a cubic Zr2C(001) slab (4.7 Å thick film) was studied in DFT-PBEsol (remark: doubtful: the gap is so narrow that the bands may be crossed or inverted), where its computed energy gap equals 0.06 eV.
Within DFT-HSE06, TlSe-type TlInTe2 (space group I4/mcm) is found to have a computed energy gap of 0.67 eV. As measured, TlInTe2 (I4/mcm) has a band gap of 0.86 eV (indirect).